First-principles data

Within PBEsol at r2SCAN's lattice, F on O's site next to P on Si's site in ZrSiO4 (space group I41/amd) (charge 0, Cs symmetry) is found to have a ⟨d(P–O)⟩ over 3 O neighbors of the defect P of 1.595 Å and a length of the shortest F–Zr bond at the defect center of 2.076 Å.
Within LAK with a full core hole on r2SCAN geometries, the O atom (of those within 4 Å) whose 1s level changes most at an O vacancy (charge 0) in amorphous oxide with a metal composition of In:Ga:Zn = 1:2:1 (remark: such values missed their lab check; a learned potential made the glass; some sites include a lasting rearrangement of the glass) is found to have a spread (1 s.d.) of the shift in the centre of gravity of the O K-edge absorption among 32 sites of 0.20 eV, a shift of the intensity-weighted mean energy of the oxygen K-edge absorption from the same atom's defect-free value, averaged across the 7 sites where the absorber is bound to 2 Ga and 1 Zn of -0.06 eV, a shift of the intensity-weighted mean energy of the oxygen K-edge absorption from the same atom's defect-free value, averaged across the 3 sites where the absorber is bound to 2 In and 1 Ga of -0.01 eV, a shift of the intensity-weighted mean energy of the oxygen K-edge absorption from the same atom's defect-free value, averaged across the 4 sites where the absorber is bound to 1 In and 2 Ga of -0.04 eV, a shift of the O K-edge absorption centroid relative to the same atom without the defect, mean over the 9 sites bonded to 1 In, 1 Ga and 1 Zn of 0.14 eV and a shift of the O K-edge absorption centroid relative to the same atom without the defect, mean over the 3 sites bonded to 1 In, 1 Ga and 2 Zn of -0.23 eV.
An Y substitutional on Zr complexed with an O-site vacancy in monoclinic zirconia (charge-state-specific ground-state geometry) was studied in HSE (remark: not checked against measurements), where its formation energy change ΔE_form at the VBM for defect charge -1 and a -1.5% hydrostatic change in cell volume equals 90 meV, its formation energy change ΔE_form at the VBM for defect charge -1 and a +1.5% hydrostatic change in cell volume equals -74 meV, its change in defect formation energy at -2% biaxial strain in the (001) plane for charge state -1, with the Fermi level at the VBM equals 193 meV, its change in defect formation energy at +2% biaxial strain in the (001) plane for charge state -1, with the Fermi level at the VBM equals -176 meV, its change in defect formation energy at -1% strain under uniaxial stress along [100], charge state -1, Fermi level at the VBM equals 52 meV and its change in defect formation energy at +1% strain under uniaxial stress along [100], charge state -1, Fermi level at the VBM equals -52 meV.
Within r2SCAN+rVV10, the band of the torsion of OH bonded to Si (mixed with the bend of OH bonded to Hf; one mode per cell) at the reacting site after the step O-Hf(C5H5)2Cl* + H2O → O-Hf(C5H5)2(OH)* + HCl (earlier: HfCp2Cl2 binds at O-H and loses Cl as HCl) on α-cristobalite SiO₂(101) surface with 4.9 single silanol groups per nm² (in-plane cell area of 1.6 nm²) (remark: such values missed their lab check in r2SCAN+rVV10; the product may have lower forms) is found to have a band position (harmonic approximation) of 749 cm^-1.
An O atom (bonded to 3 In and 1 Ga; 3.12 Å from the defect) at interstitial H (charge +1; as a hydroxyl; nearest metals In at 2.5 Å, In at 2.6 Å, Ga at 2.6 Å, In at 3.0 Å and In at 3.3 Å) in a-In-Ga-O (cation ratio In:Ga = 2:1) was studied in r²SCAN (remark: not checked against measurements; a learned potential made the glass; without the cell's charged background, about 0.2 eV higher per unit of positive charge; with the core hole its sign may differ), where its O 1s BE shift (initial state only) vs. mean O BE of the defect-free film equals 0.48 eV and its O 1s binding energy shift without final-state effects, relative to the same atom in the absence of the defect equals 0.00 eV.
amorphous-phase LaSi₂ (liquid-quenched, without atomic vibrations) was studied in PBEsol + Kubo-Greenwood (remark: the same calculation in r2SCAN missed its lab check on glasses; such Si-rich glasses come out far too low; a learned potential made the glass), where its residual dc resistivity equals 227 μΩ cm.
An O atom (bonded to 2 In, 1 Ga and 1 Zn; to 2 In and 1 Ga without the defect; 3.91 Å from the defect) at interstitial H (charge -1; as a hydroxyl; nearest metals Zn at 2.4 Å, Ga at 2.6 Å, In at 2.7 Å, In at 2.8 Å and Ga at 3.0 Å) in amorphous oxide with a metal composition of In:Ga:Zn = 2:3:1 was studied in r²SCAN (remark: such values missed their lab check; a learned potential made the glass; it may ionize in a larger cell; metals trap two of the electrons, and in HSE06 such forms are almost never as stable as charge +1), where its ¹⁷O quadrupole coupling constant (C_Q) equals -3.22 MHz and its quadrupolar asymmetry equals 0.24.
The band of the bend of SiH bonded to two Ge and Si (mixed with the bend of SiH bonded to three Ge; 5 modes per cell) on Si0.5Ge0.5(100)-(2×1), with one H on each dimer atom (1.2 nm² cell) was studied in GGA-PBEsol (remark: not checked against measurements; one random arrangement of the alloy), where its integrated IR absorption intensity per cell, polarised along the surface normal equals 0.3 km/mol.
Al on Y's site next to a vacancy of O in cubic Y2O3 (space group Ia-3) (in its lowest form at each charge) was studied in HSE (remark: the supercell may bias an open shell's anisotropy; not checked against measurements), where its lowest eigenvalue of the elastic dipole tensor in charge state +1, with the Fermi level at the VBM (positive for lattice expansion) equals -15.3 eV, its P2 (principal elastic dipole components ordered P1 ≤ P2 ≤ P3, positive = expansive), q = +1, EF = E_VBM equals -13.7 eV and its largest elastic dipole eigenvalue at charge +1, Fermi energy at the valence-band maximum (positive if the lattice expands) equals -10.1 eV.
N on O's site next to Y on Hf's site in monoclinic HfO2 (space group P21/c) (charge -1, spin 1/2, on the O site with 4 Hf at a mean 2.20 Å, about C1 symmetry, nucleus: O with 3 Hf at 2.13 to 2.19 Å and 1 Y at 2.24 Å, 2.73 Å from the atom with the most spin) was studied in DD-PBE0 on HSE06 geometries (remark: this charge is never the stable one), where its isotropic part of the ¹⁷O hyperfine tensor equals -6.60 MHz, its anisotropic ¹⁷O hyperfine coupling constant b (A∥ = a + 2b) equals -3.96 MHz, its ¹⁷O CQ equals 1.43 MHz and its Voronoi spin population of the atom equals 0.021 electrons.
Within HSE06 on r2SCAN geometries, Si_Ga at the Sb core of the 30° Shockley partial dislocation in gallium antimonide (GaSb) (space group F-43m, no. 216) (Burgers vector 1/6⟨112⟩, line along ⟨110⟩, glide plane (111), core structure: glide set, with its core atoms paired along the line, one defect per 17.3 Å of line) (remark: the same calculation in r2SCAN missed its lab check in Si; includes the potential of a charged line, which depends on the cell; an electronic state is unsure) is found to have a dislocation binding energy for a Fermi level 0.1 eV above the valence band maximum, positive if attractive of 0.06 eV and a dislocation binding energy for a Fermi level 0.65 eV above the valence band maximum, positive if attractive of 0.39 eV.
Within r²SCAN, a Zn atom (bonded to 4 O; 3.73 Å from the defect) at an O vacancy with one H 3.7 Å away (charge -1; as H on metal; the missing O was bonded to 1 In, 1 Ga and 2 Zn; the metals nearest to the vacant site are Ga at 1.2 Å, Ga at 1.7 Å, Ga at 2.8 Å, Zn at 3.0 Å and In at 3.3 Å) in a-InGaZnO₄ (cooling rate 3 K/ps) (remark: not checked against measurements; a learned potential made the glass; it may ionize in a larger cell; metals trap two of the electrons, and in HSE06 such forms are almost never as stable as charge +1; without the cell's charged background, about 0.2 eV higher per unit of positive charge; with the core hole its sign may differ) is found to have a Zn 1s BE shift (initial state only) vs. mean Zn BE of the defect-free film of 0.00 eV and a Zn 1s binding energy shift without final-state effects, relative to the same atom in the absence of the defect of -0.16 eV.
Within ωB97X-D3(BJ), the reactant complex of the gas-phase abstraction Rh(EtCp)(CO)2 + OH → Rh(cyclo[C(CHCH3)CHCHCHCH])(CO)2 + H2O (doublet state) is found to have a C-H bond length (bond that breaks during the reaction) of 1.10 Å, a carbon-hydrogen bond order from Mayer analysis for the bond that the reaction breaks of 0.92, a separation of the oxygen and hydrogen atoms between which the reaction forms a bond of 2.44 Å and a Mayer bond order (MBO) of the O–H bond created during the reaction of 0.00.
Within HISS, an As-site vacancy complexed with a H interstitial in ZB gallium arsenide (total magnetization (μB): 0 for q = +2, 1 for q = +1, metastable minimum for q = +1) (remark: one charge is never the lowest (negative U); such values missed their lab check) is found to have a Franck–Condon relaxation energy in charge state +2 after a vertical transition from charge state +1 of 0.60 eV, a S (q = +2, from the q = +1 geometry) of 43, a ħω_eff, charge state q = +2, along the +2/+1 configuration coordinate of 14 meV, a Franck–Condon relaxation energy in charge state +1 after a vertical transition from charge state +2 of 0.42 eV, a S (q = +1, from the q = +2 geometry) of 30 and a ħω_eff, charge state q = +1, along the +2/+1 configuration coordinate of 14 meV.
Within RPBE//rev-vdW-DF2, SiH3N(CH3)2 adsorbed on Ni/Si-terminated NiSi(111) precovered with 1.9 (Cp) per nm² (1.54 nm² cell) (remark: the same calculation in rev-vdW-DF2 missed its lab check on clean surfaces; an adsorbed state may be short-lived; it may split as it lands; the clean surface's cell may differ in width) is found to have an adsorption energy difference from the bare surface (positive if weaker) of 0.56 eV.
ScCp3 adsorbed on Al/Sc-terminated Al3Sc(111) precovered with 6.9 CH3 per nm² (in-plane cell area 2.03 nm²) was studied in RPBE//rev-vdW-DF2 (remark: the same calculation in rev-vdW-DF2 missed its lab check on clean surfaces; it binds differently on the clean surface), where its adsorption energy difference from the bare surface (positive if weaker) equals 0.58 eV.